Computed values

Compound & Case & Theory & Remark & Result \\
\hline
H interstitial in amorphous InGaZnO$_4$ & site-averaged value & DD-PBE0 + transition-state theory with r2SCAN prefactors & a learned potential made the glass; not checked against measurements; leaves out hops that are too fast for the theory, which lowers the mean & lg(k/s⁻¹) of the lowest-barrier H⁺ hop to a different O at 400 °C, charge state +1 8.3 \\
interstitial molecular N$_2$ in amorphous indium zinc oxide (In:Zn = 2:1) & sites beside voids, averaged & r2SCAN + transition-state theory & a learned potential made the glass; not checked against measurements; a lower hop is often missed; one hop doesn't show how mobile it is & log10 of the lowest-energy-barrier N$_2$ hop rate per second at 100 °C (charge 0) -6.0; log10 of the lowest-energy-barrier N$_2$ hop rate per second at 250 °C (charge 0) -0.7; log10 of the lowest-energy-barrier N$_2$ hop rate per second at 400 °C (charge 0) 2.2 \\